First-principles data

GePbC2 [P-6m2] by LDA -> E$_f$ 1.6 eV atom⁻¹